First-principles data

Within PBEsol+DMFT, tetragonal Mn2Ru2Rh2SiGe in P-4m2 is found to have a largest lasting moment of a d shell in the paramagnet of 3.699 μB and a largest instantaneous moment of a d shell of 3.838 μB.
Within PBEsol+DMFT, CrTi2NbN4 in R3m is found to have a largest lasting moment of a d shell in the paramagnet of 2.406 μB and a largest instantaneous moment of a d shell of 2.753 μB.
Within PBEsol+DMFT, orthorhombic manganese iron germanide MnFeGe in Cmcm is found to have a largest lasting moment of a d shell in the paramagnet of 2.612 μB and a largest instantaneous moment of a d shell of 2.991 μB.
monoclinic nickel vanadium oxide Ni2V2O7 in C2/m was studied in PBEsol+DMFT, where its largest lasting moment of a d shell in the paramagnet equals 1.850 μB and its largest instantaneous moment of a d shell equals 1.896 μB.
Within PBEsol+DMFT, Li(Fe) in bcc Fe (substituted fraction x = 1/32) is found to have a largest lasting moment of a d shell in the paramagnet of 1.956 μB and a largest instantaneous moment of a d shell of 2.454 μB.
C1b MnAuSb was studied in PBEsol+DMFT, where its largest lasting moment of a d shell in the paramagnet equals 4.007 μB and its largest instantaneous moment of a d shell equals 4.071 μB.
Within PBEsol+DMFT, neutral V(O) (site 1 of 3) in rhombohedral barium manganese cobalt oxide Ba3Mn2CoO9 in R3m (30-atom supercell) is found to have a largest lasting moment of a d shell in the paramagnet of 2.902 μB and a largest instantaneous moment of a d shell of 3.110 μB.
The (010) surface of MnFe3Co in Imm2 (7.0 Å film) was studied in PBEsol+DMFT, where its largest lasting moment of a d shell in the paramagnet equals 3.227 μB and its largest instantaneous moment of a d shell equals 3.464 μB.
Within PBEsol+DMFT, cubic copper zinc cadmium oxide Cu4ZnCdO8 in F-43m is found to have a largest lasting moment of a d shell in the paramagnet of 1.634 μB and a largest instantaneous moment of a d shell of 1.714 μB.
Neutral V(Ag) in orthorhombic Ru-Ag-Zn compound RuAg2Zn5 in Fmmm (32-atom supercell) was studied in PBEsol+DMFT, where its largest lasting moment of a d shell in the paramagnet equals 0.125 μB and its largest instantaneous moment of a d shell equals 1.319 μB.
The (100) facet of orthorhombic LaMn2SiN in Cmcm (3.8 Å slab) was studied in PBEsol+DMFT (remark: not the ground state), where its largest lasting moment of a d shell in the paramagnet equals 2.754 μB and its largest instantaneous moment of a d shell equals 3.141 μB.
Neutral Ag(Cu) in tetragonal AgCuAsO4 in I-4 (28-atom supercell) was studied in PBEsol+DMFT, where its largest lasting moment of a d shell in the paramagnet equals 0.893 μB and its largest instantaneous moment of a d shell equals 0.963 μB.
Within PBEsol+DMFT, TiO in Fm-3m is found to have a largest lasting moment of a d shell in the paramagnet of 0.288 μB, a largest instantaneous moment of a d shell of 1.551 μB and a mass enhancement of the quasiparticles of 1.495.
Within PBEsol+DMFT, zircon LuVO4 is found to have a largest lasting moment of a d shell in the paramagnet of 0.034 μB and a largest instantaneous moment of a d shell of 1.476 μB.
Neutral V(Fe) (site 3 of 3) in tetragonal Fe-Co-Ga compound Fe3Co4Ga in P4/mmm (32-atom supercell) was studied in PBEsol+DMFT, where its largest lasting moment of a d shell in the paramagnet equals 2.535 μB and its largest instantaneous moment of a d shell equals 2.760 μB.
Within PBEsol+DMFT, a sheet of MnTa2F12 in P-1 (2 layers) is found to have a largest lasting moment of a d shell in the paramagnet of 4.908 μB and a largest instantaneous moment of a d shell of 4.918 μB.
Within PBEsol+DMFT, Sn substituting for C in MnCO3 in P2/c (1 in 6) (remark: not the ground state) is found to have a largest lasting moment of a d shell in the paramagnet of 4.865 μB and a largest instantaneous moment of a d shell of 4.878 μB.
Within PBEsol+DMFT, tetragonal Co-Sn compound Co8Sn in I4/mmm is found to have a largest lasting moment of a d shell in the paramagnet of 0.839 μB, a largest instantaneous moment of a d shell of 1.608 μB and a mass enhancement of the quasiparticles of 2.390.
Within PBEsol+DMFT, neutral Ru(Rh) (site 1 of 2) in orthorhombic Ru-Rh-Al compound RuRh3Al4 in Pmmm (32-atom supercell) is found to have a largest lasting moment of a d shell in the paramagnet of 0.043 μB and a largest instantaneous moment of a d shell of 1.358 μB.
The (010) facet of orthorhombic TiSi2C3 in Imm2 (9.6 Å slab) was studied in PBEsol+DMFT, where its largest lasting moment of a d shell in the paramagnet equals 0.000 μB and its largest instantaneous moment of a d shell equals 1.449 μB.
Within PBEsol+DMFT, hexagonal Ru-Ir-Co compound RuIr3Co3 in P6_3/m is found to have a largest lasting moment of a d shell in the paramagnet of 0.452 μB and a largest instantaneous moment of a d shell of 1.569 μB.
Within PBEsol+DMFT, the (100) facet of tetragonal zirconium cobalt phosphide ZrCo2P2 in I4/mmm (5.5 Å slab) is found to have a largest lasting moment of a d shell in the paramagnet of 0.179 μB, a largest instantaneous moment of a d shell of 1.375 μB and a mass enhancement of the quasiparticles of 1.276.
Within PBEsol+DMFT, Pb(V) in monoclinic calcium vanadium oxide CaV2O5 in P2_1/m (substituted fraction x = 1/8) is found to have a largest lasting moment of a d shell in the paramagnet of 0.997 μB and a largest instantaneous moment of a d shell of 1.617 μB.
Within PBEsol+DMFT, tetragonal cobalt thallium selenide Co2TlSe2 in I4/mmm is found to have a largest lasting moment of a d shell in the paramagnet of 0.507 μB, a largest instantaneous moment of a d shell of 1.530 μB and a mass enhancement of the quasiparticles of 1.701.